Compound	Space group	Case	Method	Remark	Isotropic hyperfine constant a(²⁹Si) [MHz]	A_dip(²⁹Si) (A∥ = A_iso + 2A_dip) [MHz]
diamond cubic Si	Fd-3m	interstitial Ti, charge 0, spin 1, about C3v symmetry, nucleus: Si with 4 Si at 2.34 to 2.35 Å, 4.52 Å from the atom with the most spin, mean of 6 alike	r2SCAN on HSE06 geometries	the ground state is unsure; the isotropic part lacks core polarization	-6.48	-0.13
4H-silicon carbide	-	Mg–Ti defect pair (Mg_Si–Ti_Si), 4H polytype, charge 0, spin 1, on the quasi-cubic site of Si and the quasi-cubic site of Si, about C1 symmetry, nucleus: Si with 4 C at 1.84 to 1.88 Å, 3.78 Å from the atom with the most spin	r2SCAN on HSE06 geometries	the ground state is unsure; the isotropic part lacks core polarization	12.8	0.34